optB88-vdW//r²SCAN+rVV10 predicts that MoCl5 adsorbed on a full inhibitor layer of 3-hexyne (bound by hexyne → C6H9* + ½ H2; 2.8 per nm²), less one molecule per cell, on TiN(100) (clean surface) (1.78 nm² cell) (remark: not checked against measurements; its electronic state is in doubt) has an E_ads of the molecule (negative = bound) of -4.77 eV.
r²SCAN+rVV10 predicts that HfCl4 adsorbed on a full inhibitor layer of hexanethiol (bound by HexSH → C6H13S* + ½ H2; 6.1 per nm²) on W(110) (clean surface) (1.48 nm² cell) (remark: not checked against measurements) has an E_ads of the molecule (negative = bound) of -0.27 eV.
HSE06-D3(BJ)//r²SCAN+rVV10 gives MoCl5 adsorbed on a full inhibitor layer of CF3COOH (bound by CF3COOH + OH* → C2O2F3* + H2O; 3.6 per nm²) on amorphous Al2O3 surface bearing 7.2 OH groups per nm² (1.11 nm² cell) (remark: not checked against measurements; includes a rearrangement of the surface; one patch of a glass that a learned potential made; the slab has a lower form) an E_ads of the molecule (negative = bound) of -0.76 eV.
ωB97M-V//r²SCAN+rVV10 gives HfCl4 adsorbed on a full inhibitor layer of hexafluoroacetylacetone (enol) (bound by Hhfac + NH2* → C5HO2F6* + NH3; 1.7 per nm²), less one molecule per cell, on amorphous Si3N4 with 4.3×10¹⁴ cm⁻² NH2 and 4.3×10¹⁴ cm⁻² NH (1.16 nm² cell) (remark: not checked against measurements; one patch of a glass that a learned potential made; the slab has a lower form) an E_ads of the molecule (negative = bound) of -2.09 eV.
r²SCAN+rVV10 gives MoO2Cl2 adsorbed on Ru(0001) (clean surface) (1.01 nm² cell) (remark: the adsorbed molecule has a nearly broken bond) an E_ads of the molecule (negative = bound) of -3.66 eV.
HSE06-D3(BJ)//r²SCAN+rVV10 predicts that H2 adsorbed on a full inhibitor layer of acetic acid (bound by AcOH + OH* → C2H3O2* + H2O; 0.7 per nm²) on SiOCH model surface of methylated a-SiO2 (2.8 Si-CH3/nm², 1.4 OH/nm²) (1.45 nm² cell) (remark: r2SCAN+rVV10 missed its lab check on layers' densities and losses; one patch of a glass that a learned potential made; the slab may have a lower form) has an E_ads of the molecule (negative = bound) of -0.09 eV.
HSE06-D3(BJ)//r²SCAN+rVV10 gives butanal adsorbed on AlN(0001) with 3/4 ML NH2 and 1/4 ML NH3 on the top-layer Al atoms (1.00 nm² cell) (remark: not checked against measurements; a lower, reacted state exists; the polar slab has an unscreened field) an E_ads of the molecule (negative = bound) of -0.47 eV.
HSE06-D3(BJ)//r²SCAN+rVV10 predicts that tetrakis(dimethylamido)hafnium adsorbed on a full inhibitor layer of bis(dimethylamino)dimethylsilane (bound by SiMe2(NMe2)2 + H* → SiC4H12N* + C2H7N; 1.4 per nm²), less one molecule per cell, on Cu2O(100) with a bridging OH density of 5.6 nm⁻², as a model of the native oxide on Cu (1.43 nm² cell) (remark: not checked against measurements) has an E_ads of the molecule (negative = bound) of -1.64 eV.
optB88-vdW//r²SCAN+rVV10 predicts that dimethylbis(methylcyclopentadienyl)hafnium adsorbed on a full inhibitor layer of butanethiol (bound by BuSH + OH* → C4H9S* + H2O; 3.3 per nm²) on amorphous HfO2 surface bearing 6.7 OH groups per nm² (1.19 nm² cell) (remark: not checked against measurements; one patch of a glass that a learned potential made) has an E_ads of the molecule (negative = bound) of -1.09 eV.
r²SCAN+rVV10 predicts that 3-hexyne adsorbed on hydroxylated m-ZrO2(-111) with 4.5 bridging OH/nm² (1.33 nm² cell) (remark: not checked against measurements) has an E_ads of the molecule (negative = bound) of -0.81 eV.
rev-vdW-DF2//r²SCAN+rVV10 gives bis(ethylbenzene)molybdenum adsorbed on a full inhibitor layer of acetylacetone (enol) (bound by Hacac → C5H7O2* + ½ H2; 3.3 per nm²) on Mo(110) (clean surface) (1.54 nm² cell) (remark: not checked against measurements) an E_ads of the molecule (negative = bound) of -0.64 eV.
optB88-vdW//r²SCAN+rVV10 predicts that (cyclopentadienyl)tris(dimethylamido)hafnium adsorbed on a full inhibitor layer of pyridine (bound by pyridine → C5H4N* + ½ H2; 4.7 per nm²) on Cu(111) (clean surface) (1.48 nm² cell) (remark: not checked against measurements) has an E_ads of the molecule (negative = bound) of -0.82 eV.
HSE06-D3(BJ)//r²SCAN+rVV10 gives bis(ethylcyclopentadienyl)ruthenium adsorbed on a full inhibitor layer of butanethiol (bound by BuSH + OH* → C4H9S* + H2O; 5.7 per nm²) on wurtzite CoO(0001) with 5.7 bridging OH per nm² (a model of native cobalt oxide) (1.40 nm² cell) (remark: not checked against measurements) an E_ads of the molecule (negative = bound) of -0.47 eV.